At the harmonic transition-state theory on RPBE//rev-vdW-DF2 level, the reaction N2H4* → 2 NH2* on Mo(110) precovered with 6.2 Br per nm² (1.12 nm² cell) shows a 200 °C forward rate constant, log10(k/s⁻¹) of 7.9, a 300 °C forward rate constant, log10(k/s⁻¹) of 8.9, a 400 °C forward rate constant, log10(k/s⁻¹) of 9.6 and a log10 of the reverse rate constant in s⁻¹ at 300 °C, per site at unit coverages of -13.4.